First-principles data

LiFeO2 (space group I41/amd), Mn substituting for Fe, 1 in 8; GGA-PBEsol; energy of substitution -1.5 eV